rev-vdW-DF2 on r2SCAN+rVV10 geometries run on one F atom on free-standing graphene with a six-atom hole (one ring) whose 6 rim atoms each carry one H (remark: barely checked against measurements) finished: lowest-energy-site energy relative to adsorption on the pristine layer = -1.10 eV